DFT results

crystal	symmetry	case	theory	remark	result
fluorinated α-Al2O3(0001) with 10.2 F/nm²	-	reaction Al* + F* + H2(g) → AlH* + HF(g) at a top Al atom (originally bonded to 3 F and 3 O), in a rebuilt form of the surface, 1.37 nm² cell	r2SCAN+rVV10	not checked against measurements; a state may be metastable; the starting site has a lower form; the surface has many rebuilt forms, and lower ones may exist	ligand uptake energy (negative = exothermic) 1.88 eV
the gas-phase reaction SbMe2(NEt2) → SbMe2 + NEt2	-	-	ωB97M-V//PBE0-D3(BJ)	not checked against measurements	bond dissociation energy at 298 K (as an enthalpy) 213.6 kJ/mol; ΔG_rxn at 298 K and 1 bar 159 kJ/mol; ΔG_rxn at 500 K and 1 bar 121 kJ/mol; ΔG_rxn at 700 K and 1 bar 83 kJ/mol
clean Ru(0001)	-	reaction Ta(NtBu)(NMe2)3 → Ta(NMe2)3* + NtBu* (Ta(NtBu)(NMe2)3 = (tert-butylimido)tris(dimethylamido)tantalum), 1.01 nm² cell	RPBE//r2SCAN+rVV10	not checked against measurements	reaction energy with the products still adsorbed, referenced to the separated reactants 1.02 eV
capacitor at V = 0 (film: wurtzite Al0.67Sc0.33N (0001), both electrodes: TaN (111) with N termination)	-	8 cation planes thick, ordered alloy with zigzag chains of the rarer cation, rock-salt TaN strained to fit the film, abrupt single-domain model	r2SCAN+rVV10	not checked against measurements	lower principal value of the electrode's lattice-mismatch strain when fitted to the film (positive if stretched) 4.9 %; maximum in-plane principal strain applied to the electrode to match the film (positive for tension) 5.4 %
[WO2(C2H4NO2)(OH)2]⁻ = [WO3(C2H4NO2)(OH)]²⁻ + H⁺ (aqueous)	-	ligand, in any protonation state: glycinate	ωB97M-V/SMD//B3LYP-D4 with no outer waters and a literature proton hydration energy	this method missed its lab check; the method's mean absolute error on like measurements is 4.1 log units	acid ionization constant (pK_a) at 25 °C 12.2; standard Gibbs free energy of reaction at 25 °C 69.6 kJ/mol
atomic H adsorbed on amorphous SiO2 with 4.1 Si-CH3 per nm²	-	coverage 0.69 per nm²	rev-vdW-DF2//r2SCAN+rVV10	not checked against measurements; one small patch, and a learned potential made the glass; at best metastable, as a reacted form is lower in r2SCAN+rVV10	adsorption energy E_ads (negative = exothermic) -0.08 eV; E_ad referenced to 0.5 H2 2.35 eV
Si(100)-(2×1), with one Cl on each dimer atom	-	etch step (*Si)GeCl3 + Cl(g) → *Si• + GeCl4(g) (Cl• breaking the last Ge-Si back bond, from the Ge side; once the site has reacted with 2 Cl2; Ge in place of the reacting Si atom), 1.18 nm² cell	transition-state theory on RPBE//r2SCAN+rVV10	r2SCAN+rVV10 missed its lab check on barriers; a lower path may exist; includes the strain of a crowded layer; semilocal DFT tends to lower or remove radicals' barriers	log10 of the kinetic constant in s⁻¹ for the adsorbed molecule passing over the barrier at 25 °C 4.4
ordered Hf0.5Zr0.5O2	Pc	Si atom occupying a Hf lattice site (Si_{Hf}), polar orthorhombic phase, Hf and Zr in alternate (001) planes, charge +1, spin 1/2, about C1 symmetry	r2SCAN on HSE06 geometries	-	net spin magnetization summed over all Hf sites -0.02 electrons; net spin magnetization summed over all O sites 1.03 electrons; net spin magnetization summed over all Si sites 0.00 electrons; net spin magnetization summed over all Zr sites -0.01 electrons